Formula	Space group	System	Theory	Remark	Result
C40 NbSi$_{2}$	-	-	r²SCAN + SOC + Boltzmann transport	the same calculation in r2SCAN missed its lab check	ρ$_{ph}$ along the a axis at 373 K 53.5 micro-ohm cm; ρ$_{ph}$ along the c axis at 373 K 28.6 micro-ohm cm; phonon-limited electrical resistivity at 373 K, averaged over directions 41.5 micro-ohm cm
Ni3Sb	Pmmn	with the a axis shorter than b	r²SCAN + SOC + Boltzmann transport	the same calculation in r2SCAN missed its lab check	ρ$_{ph}$ along the a axis at 373 K 11.7 micro-ohm cm; electron-phonon resistivity at 373 K along [010] 20.2 micro-ohm cm; ρ$_{ph}$ along the c axis at 373 K 15.3 micro-ohm cm; phonon-limited electrical resistivity at 373 K, averaged over directions 15.0 micro-ohm cm
Pd-Be compound Pd$_{2}$Be	I4/mmm	-	PBEsol + Boltzmann transport	the same calculation in r2SCAN missed its lab check	ρ$_{ph}$ along the a axis at 373 K 3.87 micro-ohm cm; ρ$_{ph}$ along the c axis at 373 K 6.76 micro-ohm cm; phonon-limited electrical resistivity at 373 K, averaged over directions 4.52 micro-ohm cm
CaAg$_{2}$Ge$_{2}$ (calcium silver germanide)	I4/mmm	-	RPBE + Boltzmann transport	the same calculation in r2SCAN missed its lab check	ρ$_{ph}$ along the a axis at 373 K 23.2 micro-ohm cm; ρ$_{ph}$ along the c axis at 373 K 11.5 micro-ohm cm; phonon-limited electrical resistivity at 373 K, averaged over directions 17.4 micro-ohm cm
Ni2Si	Pnma	-	PBEsol + Boltzmann transport	the same calculation in r2SCAN missed its lab check	ρ$_{ph}$ along the a axis at 373 K 22.3 micro-ohm cm; electron-phonon resistivity at 373 K along [010] 20.0 micro-ohm cm; ρ$_{ph}$ along the c axis at 373 K 24.2 micro-ohm cm; phonon-limited electrical resistivity at 373 K, averaged over directions 22.0 micro-ohm cm